| crystal | symmetry | case | functional | remark | result |
|---|---|---|---|---|---|
| GeTiO₃ | - | point defect Sb_{Ge} in a sheet, 25% Sb | DFT (PBEsol) | doubtful | mean distance from the doped site to its 3 nearest neighbours 1.977 Å |
| Al₂In₃P₃As₂ | #8 | (0 1 0)-oriented surface, 4.1 Å film | HSE06@PBE | - | calculated smallest direct gap 2.615 eV |
| Li₂Si₂O₅ | #3 | point defect B_{Si}, 1 in 8 | DFT (PBE) | - | net spin moment of the cell 1 μB; largest spin moment on one atom 0.464 μB |
| L10 CoNi | P4/mmm | (110) surface, 10.3 Å film | DFT-LDA | - | work function 5.17 eV |
| PbSi2Ge3 | I-4m2 | (100) surface, 6.2 Å film | DFT (PBE) | - | work function 4.35 eV |
| SnSi4C3Ge2 | P3m1 | - | PBE+D3(BJ) | - | calculated band gap 0.00 eV |
| BiSnSbTe₄ | #12 | - | r2SCAN meta-GGA | - | hole mass (harmonic mean over directions) 0.156 m_e |
| HfSnS₃ | #62 | (0 1 0)-oriented surface, 7.4 Å film | DFT-LDA | doubtful: it includes the strain energy of another functional's geometry | surface energy 0.74 J/m² |
| Ruddlesden-Popper PbBa₂O₄ | - | (0 0 1)-oriented surface, 20.1 Å film | revPBE+D3(BJ) | doubtful: it includes the strain energy of another functional's geometry | surface energy 0.79 J/m² |
| Hg₈Se₃STe₄ | #156 | - | PET-OMat-S (machine-learned potential) | - | volume 33.4 Å³ per atom |
| SnSi₂Ge₃ | #119 | (1 0 0)-oriented surface, 8.2 Å film, hydrogen-capped | DFT (PBE) | - | calculated smallest direct gap 0.876 eV |
| Cd₄RbAs₃ | #166 | neutral point defect Cd_{As} (8-fold site), 32-atom cell, from the pure elements | WC | doubtful: it includes the strain energy of another functional's geometry | defect formation energy 1.03 eV |
| diamond-cubic Ge | #227 | (1 1 1)-oriented surface, 9.8 Å film, hydrogen-capped | PBE+D3 | - | electron affinity 4.10 eV |
| Al₂GaSc₃N₆ | #12 | - | DFT (PBEsol) | - | lattice constant a 13.21 Å; lattice constant b 3.058 Å; lattice constant c 6.047 Å; density 4.768 g/cm³; mean distance to the nearest neighbour 2.112 Å; mean distance from Ga to its 6 nearest neighbours 2.132 Å |
| InBiMnTe₄ | #160 | sheet, 2 layers | DFT-LDA | - | net moment 0.69 μB per atom |
| NiIrTi₂Si₂ | #31 | (1 0 0)-oriented surface, 7.4 Å film | DFT-LDA | - | work function 4.74 eV |